First-principles data

Compound  System  Functional  Remark  Result
amorphous InGaZnO4 with no adsorbates or capping groups  etch step *ZnF + HF(g) → *ZnF-F + H (on 1 O) (HF splitting its H-F bond; once the site has reacted with 1 HF), at a site with one Zn that starts bonded to F at 1.96, O at 1.96, O at 1.98 and O at 2.04 Å, 1.16 nm² cell  HSE06-D3(BJ)//r2SCAN+rVV10  not checked against measurements; an adsorbed atom ends beneath the surface; one patch of a glass that a learned potential made; other bonds change too; the reference surface relaxed to a lower form  energy of the same dissociation (from the separated reactants to its lowest product found, which may be bonded otherwise than in the equation) -1.24 eV
a-Al2O3 surface, no adsorbates  ligand transfer O* + SF4 → O-SF3* + F*, which hands F to a top Al atom (originally bonded to 3 O), 1.11 nm^2 surface supercell  r2SCAN+rVV10  a ligand has nearly transferred in the adsorbed state; one patch of a glass that a learned potential made  ZPE correction to E_ads before reaction 0.03 eV
the reactant complex of the gas-phase protolysis Rh(cod)Cp + HCOOH → Rh(HCOO)(cod) + CpH  singlet; cod: 1,5-cyclooctadiene  r2SCAN-D4//ωB97X-D3(BJ)  not checked against measurements  enthalpy minus the summed enthalpies of the isolated reactants, all at 298 K -34.2 kJ/mol
gas-phase dissociative electron attachment e⁻ + PdH(acac) → PdH⁻ + acac  acac: acetylacetonato  B2GP-PLYP-D3(BJ)//ωB97X-D3(BJ)  not checked against measurements  thermochemical threshold at 0 K 1.39 eV
ZnSe (zinc selenide)  silicon replacing zinc, at the chemical-potential limit giving the lowest formation energy, Δμ(Si) = 0 eV, Δμ(Zn) = -0.93 eV (elemental references)  r2SCAN with HSE06 band edges  not checked against measurements  formation energy at the VBM for charge state +2 -1.16 eV; formation energy at the VBM for charge state +1 0.53 eV; formation energy at the VBM for charge state 0 2.32 eV; formation energy with the Fermi level at midgap 1.27 eV
amorphous HfO2 (6.7 F nm⁻²)  reaction Hf* + 4 F* + 4 H2(g) → Hf vacancy + HfH4(g) + 4 HF(g) at a top Hf atom (originally bonded to 5 F and 1 O), 1.19 nm^2 surface supercell  r2SCAN+rVV10  this method missed its lab check on which materials etch; one patch of a glass that a learned potential made; the surface is metastable, as it has a lower form  overall energy of reaction per atom etched 13.94 eV
BH2OCH(CH2N(CH3)2)(CH3)* → dmap* + BH2* on Cu(111)  dmap: 1-dimethylamino-2-propoxide  rev-vdW-DF2  this method missed its lab check  energy barrier for the surface reaction from the adsorbed initial state 1.16 eV; transition-state energy relative to the gas-phase reactant 0.57 eV
reaction of AlI* with H* forming Al* and HI* on Al/Co-terminated CoAl(110)  -  harmonic transition-state theory on rev-vdW-DF2  this method missed its lab check on barriers; no saddle, and the path may rise further  common logarithm of the rate constant of the forward reaction in s⁻¹ per site, at 200 °C and unit coverages -9.0; common logarithm of the rate constant of the forward reaction in s⁻¹ per site, at 300 °C and unit coverages -5.0; common logarithm of the rate constant of the forward reaction in s⁻¹ per site, at 400 °C and unit coverages -2.1
a-SiO2 slab with 4.1 surface OH per nm²  reaction O-H* + Ru(cymene)(chd) → O-Ru(cymene)(chd·H)* (Ru(cymene)(chd) = (1,3-cyclohexadiene)(p-cymene)ruthenium) at a full inhibitor layer of (dimethylamino)trimethylsilane (bound by SiMe3(NMe2) + H* → SiC3H9* + C2H7N; 2.8 per nm²), 1.45 nm² surface unit cell, gas-phase pressure of 10 Pa  transition-state theory on ωB97M-V//r2SCAN+rVV10  not checked against measurements; a spectator ligand has slipped on or left its metal; one patch of a glass that a learned potential made; the slab has a lower form; with estimated vibrations  Arrhenius activation energy of the surface reaction starting from the adsorbed state at 250 °C 3.32 eV; decadic logarithm of the rate coefficient in s⁻¹ for reaction out of the adsorbed state at 250 °C -20.0; log10 of the backward rate constant (s⁻¹) at 250 °C 2.0; log10(r_fwd / s⁻¹) per site at 250 °C, reverse reaction neglected -27.6
amorphous mixed oxide of indium, gallium and zinc in the atomic proportions 1:3:6  O atom (bonded to 1 Ga and 2 Zn; 2.52 Å from the defect) at interstitial H (charge -1; as H on metal; nearest metals Zn at 1.6 Å, Zn at 1.7 Å, Ga at 2.3 Å, Zn at 2.9 Å and Zn at 3.0 Å)  HSE06 on r2SCAN geometries  such values missed their lab check; a learned potential made the glass; usually not the lowest form at this charge  ¹⁷O C_Q 5.24 MHz
Ru(0001) surface with a 1/4 ML p(2×2) oxygen adlayer in hcp hollow sites  surface Ru atom (bonded to 9 Ru, and to 2 C of the adsorbate; 1.0 Å below the adsorbate-free surface's top heavy atom) beside intact adsorbed 1,3-dimethylimidazol-2-ylidene, at a coverage of 0.99/nm²  r2SCAN ΔSCF on r2SCAN+rVV10 geometries  its lab check passed, but had no case like this; a bond of the surface opens  BE(Ru 3d5/2) relative to the Fermi edge with single-line experimental calibration 279.91 eV; Ru 3d5/2 core-level shift with respect to the substrate line -0.09 eV; initial-state term of ΔE_B(Ru 3d5/2) relative to the substrate line -0.16 eV; Ru 3d5/2 final-state shift vs. the substrate line 0.07 eV
AlH(CH3)2 adsorbed on the Al-terminated RuAl(100) surface pre-covered by 16.7 O nm⁻²  cell cross-section 1.07 nm^2  rev-vdW-DF2  the surface itself rearranges; an adsorbed state may be short-lived; it may split as it lands; the layer has a lower arrangement that the search missed  net Bader charge of the adsorbate 0.11 e; Δφ on adsorption -0.40 eV; highest adsorbate normal-mode frequency (harmonic approximation) 3014 1/cm